1. clean Al(111) single-crystal surface, ordered monolayer of the thiol C11H22S (R-SH → RS* + ½ H2, R = undec-10-enyl), 4.84 molecules per nm², 1 per cell: r2SCAN+rVV10 on rev-vdW-DF2 geometries (remark: not checked against measurements) work function of the surface without the monolayer 4.21 eV
2. clean Ag(111) single-crystal surface, ordered monolayer of the sulfonic acid C10H5F17O3S (R-SO3H → RSO3* + ½ H2, R = 1H,1H,2H,2H-perfluorodecyl), 2.32 molecules per nm², 1 per cell: optB88-vdW on rev-vdW-DF2 geometries (remark: not checked against measurements; noisy by about 0.05 eV) work function of the surface without the monolayer 4.80 eV
3. bare Ti(0001), ordered monolayer of the amine C8H19N (R-NH2 → RNH2*, R = octyl), 4.49 molecules per nm², 1 per cell: rev-vdW-DF2 (remark: not checked against measurements; r2SCAN+rVV10's magnetism here may be an artefact) work function of the surface without the monolayer 4.59 eV
4. clean Cu(110) single-crystal surface, ordered monolayer of the phosphonic acid C8H19O3P (R-PO(OH)2 → RPO3H* + ½ H2, R = octyl), 3.72 molecules per nm², 1 per cell: optB88-vdW on rev-vdW-DF2 geometries (remark: not checked against measurements; noisy by about 0.05 eV) work function of the surface without the monolayer 4.77 eV
5. bare W₂N(001) crystallizing in the tetragonal β-Mo₂N type, ordered monolayer of the carboxylic acid C9H18O2 (R-COOH → RCOO* + ½ H2, R = octyl), 5.46 molecules per nm², 1 per cell: BEEF-vdW on rev-vdW-DF2 geometries (remark: not checked against measurements) work function of the surface without the monolayer 4.18 eV
6. bare Ir(111), ordered monolayer of the phosphonic acid C10H6F17O3P (R-PO(OH)2 → RPO3H* + ½ H2, R = 1H,1H,2H,2H-perfluorodecyl), 3.14 molecules per nm², 2 per cell: optB88-vdW on rev-vdW-DF2 geometries (remark: not checked against measurements; noisy by about 0.05 eV) work function of the surface without the monolayer 5.78 eV
7. clean Nb(110) single-crystal surface, ordered monolayer of the phosphonic acid C6H7O3P (R-PO(OH)2 → RPO3H* + ½ H2, R = phenyl), 3.72 molecules per nm², 2 per cell: BEEF-vdW on rev-vdW-DF2 geometries (remark: not checked against measurements) work function of the surface without the monolayer 4.67 eV
8. bare RuO2(110), ordered monolayer of the thiol C8H18S (R-SH → RS* + H*, R = octyl, H* on a surface anion), 5.1 molecules per nm², 2 per cell: r2SCAN+rVV10 on rev-vdW-DF2 geometries (remark: not checked against measurements; r2SCAN+rVV10's magnetism here may be an artefact) work function of the surface without the monolayer 5.61 eV
9. bare WC(0001), ending in W, ordered monolayer of the carboxylic acid C11H5F17O2 (R-COOH → RCOO* + ½ H2, R = 1H,1H,2H,2H-perfluorodecyl), 3.42 molecules per nm², 1 per cell: optB88-vdW on rev-vdW-DF2 geometries (remark: not checked against measurements; noisy by about 0.05 eV) work function of the surface without the monolayer 5.07 eV